* monoclinic Zr₃Pd₄As₄ in Pm: r2SCAN modulus of elasticity in shear 56 GPa, modulus of elasticity 148 GPa
* tetragonal Ba₄Be₄Si₁₉ in P4₂mc: r2SCAN modulus of elasticity in shear 62 GPa, modulus of elasticity 145 GPa